Ge7Si4C in Cm, neutral Ge-on-Si antisite (site 4 of 4), 36-atom cell
functional: LDA
DOS within ~0.4 eV of E$_F$: 0.078 states/eV per atom

Al$_4$Ni$_2$IrRu in #166, substitutional Cu on the Ir site, site fraction 1/4
functional: r2SCAN-L
DOS within ~0.4 eV of E$_F$: 0.449 states/eV per atom